Within r²SCAN, orthorhombic GaNb₃Si [Cmmm] is found to have a volume of 16 Å³ per atom.
Within r²SCAN, Gd(OH)Se [P21/m] is found to have a volume of 17 Å³ per atom.
Within r²SCAN, monoclinic CeO₆PuSr₂ [P2₁/c] is found to have a volume of 16 Å³ per atom.
trigonal CuF₆NaZn [P3̄1c] was studied in r²SCAN, where its volume equals 12 Å³ per atom.
Within r²SCAN, RbCdPdF6 [Imma] is found to have a volume of 16 Å³ per atom.
orthorhombic Cs₅F₂O₄Sb [Amm2] was studied in r2SCAN+rVV10, where its volume equals 26 Å³ per atom.
Within r2SCAN+U, Mg2NbMoO6 [R3] is found to have a volume of 11 Å³ per atom.
Ag2Au5Zn4 [P-1] was studied in r²SCAN, where its volume equals 17 Å³ per atom.
Within r2SCAN+rVV10, monoclinic CrS₄U [P2/m] is found to have a volume of 22 Å³ per atom.
tetragonal AuBiPd₆ [P4/mmm] was studied in r²SCAN, where its volume equals 16 Å³ per atom.
Within r²SCAN, monoclinic AmKO₄ [C2/c] is found to have a volume of 16 Å³ per atom.
Within r²SCAN, cubic Cs₂IrKO₆ [Fm3̄m] is found to have a volume of 18 Å³ per atom.